According to r²SCAN+rVV10, Ge₂S₅ (space group P-1) has an atomic volume of 24.9 Å³ per atom.
According to r²SCAN, AuP (space group Imma) (600 K) has a κ_ph of 5.9 W m-1 K-1, an isotopically pure lattice thermal conductivity of 5.9 W m-1 K-1, a lattice thermal conductivity κ_L for 100 nm grains of 4.0 W m-1 K-1, a lattice thermal diffusivity of 3.4 mm²/s, a C_V per unit volume of 1.75 MJ/(m³ K) and a heat-capacity-weighted phonon–phonon linewidth in per cent of frequency of 3.9.